DFT results

bare (110) surface of rutile TiO₂, top Ti atom (originally bonded to 5 O) carrying 2 hfac (the surface has 2 H on its O atoms), lateral cell area of 1.15 nm² by r²SCAN+rVV10 (remark: a state may be metastable; sensitive to the slab's thickness) -> atoms-in-molecules (AIM) Bader charge of Ti 2.38 e, net Bader charge of all ligands -1.43 e, outward movement of the Ti atom 0.91 Å, shortest Ti–surface bond length 1.93 Å, number of surface atoms still bonded to the Ti atom 4